Computed values

SnSiGe2O8 in Immm
functional: PBE+D3(BJ)
remark: doubtful: it includes the strain energy of another functional's geometry
SnGeO4–SiGeO4 mixing energy (Cmmm endmembers as reference): 33.59 meV per atom